Simulation summary

With DFT-r2SCAN, we obtain for H at the Σ5 (210)[001] symmetric tilt grain boundary in bcc Mo (1.13 solute atoms per nm²) (remark: this method missed its lab check) a strongest-binding-site segregation energy, relative to the most stable site in bulk Mo (negative if bound) of -0.89 eV.